Calculated properties

| crystal | symmetry | case | method | remark | substitution energy E_sub [eV] |
|---|---|---|---|---|---|
| Ti3NbGe5Si3 | P2 | Zn substituting for Ge (next to 4 Ge, 1 Nb, 5 Si and 4 Ti), 1 in 15 | optB88-vdW | doubtful: it includes the strain energy of another functional's geometry | 0.06 |
| Ga5In3N8 | Cm, monoclinic | germanium replacing indium (site 2 of 3), 1/6 substitution | MACE-MPA-0 (machine-learned potential) | - | -0.33 |
| Sn2Be2P3As | C2, monoclinic | indium replacing tin, 1/8 substitution | r2SCAN | - | 0.29 |
| Ga3Al3PAs5 | Pmm2 | Hg substituting for Ga (next to 3 As and 1 P), 1 in 6 | SCAN | doubtful: it includes the strain energy of another functional's geometry | 1.69 |
| A15 AuNb3 | - | gallium replacing gold, 1/8 substitution | SG4 | - | -0.61 |
| Sn2CdMg3O8 | C2/m, monoclinic | antimony replacing tin, 1/4 substitution | PBEsol | - | 1.70 |
| Ta5As2P3 | P-6m2, hexagonal | aluminum replacing arsenic, 1/6 substitution | PBEsol | - | 2.62 |
| GeSb2Se2Te2 | Cm, monoclinic | bismuth replacing tellurium (next to 3 Ge and 3 Sb), 1/12 substitution | GAM | doubtful: it includes the strain energy of another functional's geometry | 0.81 |
| Pd2CoSc3 | P4/mmm, tetragonal | nickel replacing cobalt, 1/4 substitution | PBEsol | - | -0.22 |
| Sb2Se2Te | R3m, rhombohedral | iodine replacing tellurium, 1/7 substitution | MS1 | doubtful: it includes the strain energy of another functional's geometry | 0.35 |
| HfZnN2 | P3m1, trigonal | carbon replacing nitrogen (6-fold site), 1/18 substitution | r2SCAN | - | 3.18 |
| ZrB2 | P-3m1 | Sc substituting for Zr, 1 in 18 | LDA | doubtful: it includes the strain energy of another functional's geometry | 0.15 |
| Li2ZnGeS4 | Pc | Bi substituting for Ge, 1 in 4 | PET-OMat-S+D3(BJ) (machine-learned potential) | - | 1.83 |
| wurtz-stannite MnCu2SiSe4 | - | bismuth replacing silicon, 1/4 substitution | PET-OMat-S (machine-learned potential) | - | 0.96 |
| Al4Ga3CuBa2 | C222, orthorhombic | silicon replacing gallium (5-fold site), 1/9 substitution | PBEsol | - | 0.14 |
| Hf3Sb | P1 | As substituting for Sb, 1 in 8 | optB88-vdW | doubtful: it includes the strain energy of another functional's geometry | -1.18 |